## amorphous indium gallium zinc oxide with an atomic ratio of In:Ga:Zn = 2:1:1, O atom (bonded to 1 In, 1 Ga and 2 Zn; 3.74 Å from the defect) at interstitial H (charge +1; as a hydroxyl; nearest metals Ga at 2.5 Å, In at 2.7 Å, In at 3.0 Å, In at 3.3 Å and Zn at 3.5 Å)
DFT-r2SCAN results
remark: not checked against measurements; a learned potential made the glass; without the cell's charged background, about 0.2 eV higher per unit of positive charge; with the core hole its sign may differ
initial-state O 1s binding-energy shift (relative to its element's mean in the defect-free film): 0.75 eV
initial-state O 1s binding-energy shift (relative to the same atom without the defect): 0.15 eV

## amorphous In-Ga-O with In:Ga = 1:2, O atom (bonded to 1 In and 2 Ga; 2.83 Å from the defect) at an O vacancy holding two H (charge 0; as two H on metals; the missing O was bonded to 1 In and 2 Ga; nearest metals Ga at 1.9 Å, In at 2.4 Å, In at 3.1 Å, Ga at 3.3 Å and Ga at 3.4 Å)
DFT-r2SCAN results
remark: not checked against measurements; a learned potential made the glass; includes a lasting rearrangement of the glass; with the core hole its sign may differ
initial-state O 1s binding-energy shift (relative to its element's mean in the defect-free film): 0.15 eV
initial-state O 1s binding-energy shift (relative to the same atom without the defect): -0.05 eV

## amorphous In-Ga-Zn oxide (In:Ga:Zn = 2:2:1), O atom (bonded to 2 In and 2 Zn; 2.95 Å from the defect) at interstitial H (charge +1; as a hydroxyl; nearest metals Ga at 2.3 Å, Ga at 2.5 Å, Ga at 2.5 Å, In at 2.6 Å and Zn at 3.0 Å)
DFT-r2SCAN results
remark: not checked against measurements; a learned potential made the glass; without the cell's charged background, about 0.2 eV higher per unit of positive charge; with the core hole its sign may differ
initial-state O 1s binding-energy shift (relative to its element's mean in the defect-free film): 0.21 eV
initial-state O 1s binding-energy shift (relative to the same atom without the defect): 0.26 eV

## amorphous InGaZnO4, O atom (of a hydroxyl; neighbours Zn at 1.99 Å (which has 4 O), In at 2.18 Å (6 O), Zn at 2.31 Å (5 O); H at 0.978 Å; 0.98 Å from the defect) at interstitial H (charge +1; as a hydroxyl; nearest metals Zn at 2.3 Å, In at 2.5 Å, Zn at 2.6 Å, Ga at 2.6 Å and Zn at 2.8 Å)
DFT-r2SCAN results
remark: not checked against measurements; a learned potential made the glass; without the cell's charged background, about 0.2 eV higher per unit of positive charge; with the core hole its sign may differ
initial-state O 1s binding-energy shift (relative to its element's mean in the defect-free film): 0.62 eV
initial-state O 1s binding-energy shift (relative to the same atom without the defect): 0.70 eV

## amorphous indium gallium zinc oxide with an atomic ratio of In:Ga:Zn = 1:3:2, O atom (bonded to 2 In, 1 Ga and 1 Zn; to 1 In, 1 Ga and 1 Zn without the defect; 2.50 Å from the defect) at interstitial H (charge -1; as a hydroxyl; nearest metals Ga at 2.4 Å, Zn at 2.6 Å, In at 2.9 Å, Zn at 3.0 Å and Zn at 3.0 Å)
DFT-r2SCAN results
remark: not checked against measurements; a learned potential made the glass; metals trap two of the electrons, and in HSE06 such forms are almost never as stable as charge +1; includes a lasting rearrangement of the glass; without the cell's charged background, about 0.2 eV higher per unit of positive charge; with the core hole its sign may differ
initial-state O 1s binding-energy shift (relative to its element's mean in the defect-free film): -0.32 eV
initial-state O 1s binding-energy shift (relative to the same atom without the defect): -0.36 eV

## amorphous indium gallium zinc oxide with an atomic ratio of In:Ga:Zn = 4:1:1, O atom (neighbours Ga at 1.92 Å (which has 4 O), Ga at 1.96 Å (5 O), Zn at 1.99 Å (4 O), In at 2.27 Å (6 O)), undefected host, quenched structure no. 4
DFT-r2SCAN results
remark: not checked against measurements; a learned potential made the glass
initial-state O 1s binding-energy shift (relative to its element's mean in the defect-free film): 0.46 eV

## amorphous In-Ga-Zn oxide (In:Ga:Zn = 1:1:2), O atom (bonded to 1 In and 2 Zn; 3.58 Å from the defect) at an O vacancy (charge 0; the missing O was bonded to 2 Ga and 1 Zn; nearest metals Ga at 1.6 Å, Ga at 1.6 Å, Zn at 2.4 Å, Zn at 3.2 Å and Zn at 3.6 Å)
DFT-r2SCAN results
remark: not checked against measurements; a learned potential made the glass; with the core hole its sign may differ
initial-state O 1s binding-energy shift (relative to its element's mean in the defect-free film): -0.10 eV
initial-state O 1s binding-energy shift (relative to the same atom without the defect): 0.02 eV

## amorphous indium gallium zinc oxide with an atomic ratio of In:Ga:Zn = 4:2:3, O atom (bonded to 1 In, 1 Ga and 1 Zn; 3.83 Å from the defect) at an O vacancy holding one H (charge -1; as H on metal; the missing O was bonded to 2 In and 2 Zn; nearest metals Zn at 1.8 Å, Zn at 1.9 Å, In at 2.1 Å, In at 2.5 Å and Zn at 3.6 Å)
DFT-r2SCAN results
remark: not checked against measurements; a learned potential made the glass; it may ionize in a larger cell; metals trap two of the electrons, and in HSE06 such forms are almost never as stable as charge +1; without the cell's charged background, about 0.2 eV higher per unit of positive charge; with the core hole its sign may differ
initial-state O 1s binding-energy shift (relative to its element's mean in the defect-free film): -0.28 eV
initial-state O 1s binding-energy shift (relative to the same atom without the defect): 0.20 eV

## amorphous Ga-Zn-O with Ga:Zn = 2:1, O atom (bonded to 2 Ga and 1 Zn; to 1 Ga and 2 Zn without the defect; 2.89 Å from the defect) at interstitial H (charge -1; as a hydroxyl; nearest metals Zn at 2.6 Å, Zn at 2.6 Å, Zn at 2.6 Å, Zn at 2.7 Å and Zn at 2.7 Å)
DFT-r2SCAN results
remark: not checked against measurements; a learned potential made the glass; metals trap two of the electrons, and in HSE06 such forms are almost never as stable as charge +1; includes a lasting rearrangement of the glass; without the cell's charged background, about 0.2 eV higher per unit of positive charge; with the core hole its sign may differ
initial-state O 1s binding-energy shift (relative to its element's mean in the defect-free film): -0.36 eV
initial-state O 1s binding-energy shift (relative to the same atom without the defect): 0.14 eV

## amorphous indium gallium zinc oxide with an atomic ratio of In:Ga:Zn = 3:1:2, O atom (bonded to 4 In; 3.11 Å from the defect) at an O vacancy holding one H (charge +1; as H on metal; the missing O was bonded to 3 In and 1 Zn; nearest metals Zn at 2.0 Å, In at 2.2 Å, In at 2.5 Å, In at 2.5 Å and In at 3.6 Å)
DFT-r2SCAN results
remark: not checked against measurements; a learned potential made the glass; without the cell's charged background, about 0.2 eV higher per unit of positive charge; with the core hole its sign may differ
initial-state O 1s binding-energy shift (relative to its element's mean in the defect-free film): 0.08 eV
initial-state O 1s binding-energy shift (relative to the same atom without the defect): 0.06 eV

## amorphous In-Zn-O with In:Zn = 1:3, O atom (bonded to 1 In and 3 Zn; 3.13 Å from the defect) at interstitial H (charge -1; as H on metal; nearest metals Zn at 1.7 Å, In at 1.9 Å, Zn at 2.6 Å, Zn at 2.8 Å and Zn at 3.2 Å)
DFT-r2SCAN results
remark: not checked against measurements; a learned potential made the glass; usually not the lowest form at this charge; without the cell's charged background, about 0.2 eV higher per unit of positive charge; with the core hole its sign may differ
initial-state O 1s binding-energy shift (relative to its element's mean in the defect-free film): -0.15 eV
initial-state O 1s binding-energy shift (relative to the same atom without the defect): -0.01 eV

## amorphous indium gallium zinc oxide with an atomic ratio of In:Ga:Zn = 1:3:6, O atom (bonded to 1 In and 2 Zn; to 1 In and 3 Zn without the defect; 3.92 Å from the defect) at an O vacancy (charge +2; the missing O was bonded to 1 In and 2 Zn; nearest metals In at 2.1 Å, Zn at 2.3 Å, Zn at 3.0 Å, Ga at 3.3 Å and Zn at 3.4 Å)
DFT-r2SCAN results
remark: not checked against measurements; a learned potential made the glass; without the cell's charged background, about 0.2 eV higher per unit of positive charge; with the core hole its sign may differ
initial-state O 1s binding-energy shift (relative to its element's mean in the defect-free film): -0.63 eV
initial-state O 1s binding-energy shift (relative to the same atom without the defect): -0.25 eV